Simulation summary

- clean (010) surface of β-Ga$_2$O$_3$, surface O atom (bonded to 4 Ga; 1.7 Å below the surface's top heavy atom; one of 4 alike): r²SCAN+rVV10 (remark: the surface is metastable, as it has a lower form) shortest bond length O-Ga 1.88 Å, longest bond length O-Ga 2.17 Å
- amorphous InGaZnO4 with 6.9 OH per nm², surface O atom (bonded to 2 Ga and In, and to Zn of the adsorbate; 2.4 Å below the adsorbate-free surface's top heavy atom) beside intact adsorbed ZnCl2, coverage 0.86 per nm²: r²SCAN+rVV10 (remark: one small patch, and a learned potential made the glass; the surface is metastable, as it has a lower form; a bond of the surface opens) shortest bond length O-Ga 1.90 Å, longest bond length O-Ga 1.96 Å, bond length O-In 2.29 Å, bond length O-Zn (to the adsorbate) 2.11 Å